First-principles data

We ran r²SCAN on the Mg-decorated bcc Mo Σ11(113)[1-10] symmetric tilt GB (Mo-site substitution, solute areal density 1.01 nm⁻²) and found that its shortest Mg-Mo distance is 2.80 Å, its Bader charge of the Mg solute is 1.57 e and its expansion normal to the boundary, relative to the clean one is 0.02 Å.